Calculations on the barium strontium platinum telluride Ba$_{3}$SrPt$_{4}$Te$_{4}$ (C2/m, No. 12) with HSE06 yield an E$_{mix}$ (ref. BaPtTe and SrPtTe, both P63/mmc) of 4.296 meV per atom.